crystal, space group, case, functional, remark, result
InYTe2, R3m, -, DFT (r2SCAN), -, formation energy from the elements -1.15 eV/atom
magnesium acetylide, "P4_2/mnm, No. 136", under biaxial strain of -0.5% in the (001) plane, WC, -, "calculated direct gap Eg,dir 2.975 eV"
SrCaNi2Si2, P4mm, -, DFT (r2SCAN), -, N(E) within ~0.4 eV of EF 0.669 states/eV per atom; highest Gamma-point phonon wavenumber of the calculated cell 326.0 cm-1
Co3NiSi6V2, "Fmm2, No. 42", -, PET-OMat-S (machine-learned potential), -, B0 163 GPa
NdOs2Al2B, P4/mmm, -, DFT-PBEsol, doubtful, N(E) within ~0.2 eV of EF 1.589 states/eV per atom; largest atomic spin magnetic moment 3.156 Bohr magnetons
AuHfNbTa, "I4/mmm, No. 139", -, DFT (r2SCAN), -, formation energy from the elements -0.18 eV/atom
HgI4Pb2, "C2/m, No. 12", -, DFT (LDA), doubtful: it includes the strain energy of another functional's geometry, formation energy from the elements -0.69 eV/atom
Pb5S5Se2Sn2, "R3m, No. 160", -, MACE-MPA-0 (machine-learned potential), without LO-TO splitting, highest-frequency Γ mode without LO–TO splitting 252 cm-1
AsNi5, "Cmmm, No. 65", -, DFT (r2SCAN), doubtful, VRH shear modulus G 73.51 GPa; Young's modulus (Voigt–Reuss–Hill average) 195.8 GPa; polycrystalline Poisson's ratio ν (Hill average) 0.332; polycrystalline longitudinal sound velocity 5.604 km s⁻¹; aggregate shear-wave velocity VS 2.813 km s⁻¹; θD from elastic constants 422.7 K
BaSr3Bi2In2S10, Cm, -, DFT-PBEsol, -, ⟨ε∞⟩ 7.465; directionally averaged long-wavelength refractive index 2.732
TiSn3S4Se4, P3m1, -, rVV10, doubtful: the gap is so narrow that the bands may be inverted, hole effective mass mh* harmonically averaged over directions 0.769 m_0
Cl4CsNa2Tl, "P2/m, No. 10", -, AK13, doubtful, hole effective mass mh* harmonically averaged over directions 2.083 m_0